Calculated properties

## inverse perovskite InSc₃N, biaxially strained by -1% in the (001) plane
PBE results
calculated density: 4.975 g/cm^3
mean distance to the closest neighbouring atom: 2.403 angstrom
shortest Sc–neighbor distance in the first coordination shell: 2.213 angstrom
maximum first-shell bond length around scandium: 2.247 angstrom
εzz (z normal to the (001) plane): 0.508 %

## rock-salt SiC in Fm-3m
PBE results
calculated density: 3.996 g/cm^3
mean distance to the closest neighbouring atom: 2.027 angstrom
lattice constant a: 4.054 angstrom
smallest separation between any silicon atom and another atom: 2.027 angstrom
measured: SiC (moissanite, P63mc): density 3.22 g/cm³ (synthetic)

## orthorhombic Hf₂MgO₅ in Cmcm, No. 63
PBEsol results
calculated density: 7.329 g/cm^3
mean distance to the closest neighbouring atom: 2.008 angstrom
lattice constant a: 3.935 angstrom
unit cell dimension b: 10.26 angstrom
c: 10.36 angstrom
⟨d⟩ from the Hf site to its 6 NNs: 2.080 angstrom

## cubic ZnGa₃ in Pm-3m, No. 221
PBEsol results
calculated density: 6.804 g/cm^3
mean distance to the closest neighbouring atom: 2.872 angstrom
lattice constant a: 4.062 angstrom
⟨d⟩ from the Ga site to its 12 NNs: 2.872 angstrom

## TaTi2S4Se2 in P-3m1
PBE+D3(BJ) results
calculated density: 5.447 g/cm^3
mean distance to the closest neighbouring atom: 2.454 angstrom
lattice constant a: 3.385 angstrom
c: 17.30 angstrom
⟨d⟩ from the Ti site to its 6 NNs: 2.469 angstrom

## cubic SrHfO3 in Pm-3m
PBEsol results
calculated density: 7.536 g/cm^3
mean distance to the closest neighbouring atom: 2.223 angstrom
lattice constant a: 4.106 angstrom
smallest separation between any hafnium atom and another atom: 2.053 angstrom
measured: a = 4.08 Å (E2_1 (perovskite type), listed as cubic, diffraction); SrHfO3 (perovskite): density 7.74 g/cm³ (from unit-cell volume)

## NaPSSe in R3m
PBE results
calculated density: 3.349 g/cm^3
mean distance to the closest neighbouring atom: 2.628 angstrom
lattice constant a: 3.725 angstrom
c: 20.43 angstrom
⟨d⟩ from the P site to its 6 NNs: 2.565 angstrom

## CuCdZn2O4 in Pm
PBEsol results
calculated density: 5.798 g/cm^3
mean distance to the closest neighbouring atom: 1.965 angstrom
lattice constant a: 5.627 angstrom
unit cell dimension b: 3.287 angstrom
c: 5.752 angstrom
cell angle beta (conventional cell): 93.74 deg

## orthorhombic NiS in Cmc2₁, No. 36
PBE results
calculated density: 4.684 g/cm^3
mean distance to the closest neighbouring atom: 2.186 angstrom
lattice constant a: 3.489 angstrom
unit cell dimension b: 6.059 angstrom
c: 6.088 angstrom
⟨d⟩ from the Ni site to its 4 NNs: 2.190 angstrom
measured: NiS (phase not stated): density 5.5 g/cm³ (298 K, hexagonal)

## D022 TaAl3 in I4/mmm
PBE results
calculated density: 6.802 g/cm^3
mean distance to the closest neighbouring atom: 2.731 angstrom
lattice constant a: 3.862 angstrom
c: 8.574 angstrom
⟨d⟩ from the Al site to its 12 NNs: 2.834 angstrom
measured: density 7.02 g/cm³ (298 K), a = 3.84 Å (tI8)

## orthorhombic TiSi₃O₈ in Immm, No. 71
PBEsol results
calculated density: 4.234 g/cm^3
mean distance to the closest neighbouring atom: 1.789 angstrom
lattice constant a: 5.523 angstrom
unit cell dimension b: 6.025 angstrom
c: 6.132 angstrom
⟨d⟩ from the Ti site to its 6 NNs: 1.915 angstrom

## hexagonal Fe₅Pd in P-6m2, No. 187
PBE results
remark: doubtful
calculated density: 9.234 g/cm^3
mean distance to the closest neighbouring atom: 2.450 angstrom
lattice constant a: 2.557 angstrom
c: 12.25 angstrom
⟨d⟩ from the Fe site to its 12 NNs: 2.521 angstrom

## tetragonal PbGeO₂ in P4/nmm, No. 129
rev-vdW-DF2 results
calculated density: 7.473 g/cm^3
mean distance to the closest neighbouring atom: 2.215 angstrom
lattice constant a: 3.820 angstrom
c: 9.496 angstrom
⟨d⟩ from the Pb site to its 4 NNs: 2.294 angstrom

## MnAl in Pm-3m
PBEsol results
calculated density: 5.466 g/cm^3
mean distance to the closest neighbouring atom: 2.528 angstrom
lattice constant a: 2.920 angstrom
⟨d⟩ from the Al site to its 8 NNs: 2.528 angstrom
measured: a = 2.98 Å (CsCl type); MnAl (τ (L1_0), P4/mmm): density 5.2 g/cm³

## SiGe2P4 in P21/m
PBE results
calculated density: 3.024 g/cm^3
mean distance to the closest neighbouring atom: 2.307 angstrom
lattice constant a: 9.910 angstrom
unit cell dimension b: 3.800 angstrom
c: 9.926 angstrom
cell angle beta (conventional cell): 119.1 deg

## orthorhombic ZrHfSr₂O₆ in Amm2, No. 38
PBEsol results
calculated density: 6.449 g/cm^3
mean distance to the closest neighbouring atom: 2.146 angstrom
lattice constant a: 8.208 angstrom
unit cell dimension b: 5.801 angstrom
c: 5.851 angstrom
⟨d⟩ from the Zr site to its 4 NNs: 2.045 angstrom

## rhombohedral PbZnSSe in R3m, No. 160
PBE results
calculated density: 5.815 g/cm^3
mean distance to the closest neighbouring atom: 2.568 angstrom
lattice constant a: 3.950 angstrom
c: 24.32 angstrom
⟨d⟩ from the Zn site to its 6 NNs: 2.990 angstrom

## orthorhombic Mo₂Ta₂Ge₃Si₅ in Amm2, No. 38
r2SCAN results
calculated density: 8.663 g/cm^3
mean distance to the closest neighbouring atom: 2.657 angstrom
lattice constant a: 9.268 angstrom
unit cell dimension b: 4.649 angstrom
c: 8.116 angstrom
⟨d⟩ from the Ta site to its 10 NNs: 2.684 angstrom

## IrCoAl2 in P4/mmm
PBE results
calculated density: 9.962 g/cm^3
mean distance to the closest neighbouring atom: 2.523 angstrom
lattice constant a: 2.951 angstrom
c: 5.839 angstrom
⟨d⟩ from the Ir site to its 8 NNs: 2.598 angstrom

## rhombohedral Al₂Cd₄AgIr in R3m, No. 160
PBEsol results
calculated density: 8.722 g/cm^3
mean distance to the closest neighbouring atom: 2.687 angstrom
lattice constant a: 4.366 angstrom
c: 27.81 angstrom
⟨d⟩ from the Al site to its 14 NNs: 3.150 angstrom

## orthorhombic GaSc₃N₄ in Cmmm, No. 65
PBEsol results
calculated density: 5.004 g/cm^3
mean distance to the closest neighbouring atom: 2.184 angstrom
lattice constant a: 6.187 angstrom
unit cell dimension b: 8.952 angstrom
c: 3.123 angstrom
⟨d⟩ from the Ga site to its 6 NNs: 2.198 angstrom

## rhombohedral Y₂Sc₃N₅ in R-3m, No. 166
PBEsol results
calculated density: 5.119 g/cm^3
mean distance to the closest neighbouring atom: 2.298 angstrom
lattice constant a: 3.275 angstrom
c: 40.09 angstrom
⟨d⟩ from the Y site to its 6 NNs: 2.372 angstrom

## monoclinic Ga₃YSc₂N₆ in Cm, No. 8
PBE results
calculated density: 5.592 g/cm^3
mean distance to the closest neighbouring atom: 2.058 angstrom
lattice constant a: 9.794 angstrom
unit cell dimension b: 4.553 angstrom
c: 6.428 angstrom
cell angle beta (conventional cell): 102.0 deg

## monoclinic TiC₂O₆ in C2, No. 5
PBEsol results
calculated density: 3.147 g/cm^3
mean distance to the closest neighbouring atom: 1.421 angstrom
lattice constant a: 8.703 angstrom
unit cell dimension b: 4.090 angstrom
c: 4.979 angstrom
cell angle beta (conventional cell): 90.64 deg

## monoclinic ZrGe₂SiO₈ in C2, No. 5, 50% unlike-species pairs, C2 ordering
PBEsol results
calculated density: 3.199 g/cm^3
mean distance to the closest neighbouring atom: 1.715 angstrom
lattice constant a: 16.50 angstrom
unit cell dimension b: 7.398 angstrom
c: 7.418 angstrom
cell angle beta (conventional cell): 115.8 deg

## hexagonal MnSi in P6₃/mmc, No. 194, initial structure: wurtzite
PBEsol results
calculated density: 4.284 g/cm^3
mean distance to the closest neighbouring atom: 2.273 angstrom
lattice constant a: 4.043 angstrom
c: 4.546 angstrom
smallest separation between any manganese atom and another atom: 2.273 angstrom
measured: MnSi (P213): density 5.9 g/cm³ (288 K)

## KRuHf2O6 in C2/m
PBE results
calculated density: 6.440 g/cm^3
mean distance to the closest neighbouring atom: 2.068 angstrom
lattice constant a: 11.26 angstrom
unit cell dimension b: 5.698 angstrom
c: 5.367 angstrom
cell angle beta (conventional cell): 117.3 deg

## InAlN2 in Pmc21
PBEsol results
calculated density: 5.528 g/cm^3
mean distance to the closest neighbouring atom: 1.958 angstrom

## tetragonal MnLiAgS₂ in I-4m2, No. 119
PBEsol results
remark: not the ground state
calculated density: 4.596 g/cm^3
mean distance to the closest neighbouring atom: 2.498 angstrom
lattice constant a: 3.822 angstrom
c: 11.57 angstrom
⟨d⟩ from the Mn site to its 8 NNs: 2.524 angstrom

## hexagonal NbCrSe₄ in P-6m2, No. 187
rev-vdW-DF2 results
remark: doubtful
calculated density: 6.407 g/cm^3
mean distance to the closest neighbouring atom: 2.523 angstrom
lattice constant a: 3.348 angstrom
c: 12.30 angstrom
⟨d⟩ from the Cr site to its 6 NNs: 2.461 angstrom

## trigonal Zn₃CdS₄ in P3m1, No. 156
PBE results
calculated density: 4.206 g/cm^3
mean distance to the closest neighbouring atom: 2.378 angstrom
lattice constant a: 3.920 angstrom
c: 12.96 angstrom
⟨d⟩ from the S site to its 4 NNs: 2.413 angstrom

## trigonal ZrW₃Se₄Te₄ in P3m1, No. 156
rev-vdW-DF2 results
calculated density: 8.521 g/cm^3
mean distance to the closest neighbouring atom: 2.668 angstrom
lattice constant a: 3.475 angstrom
c: 27.37 angstrom
⟨d⟩ from the Zr site to its 6 NNs: 2.785 angstrom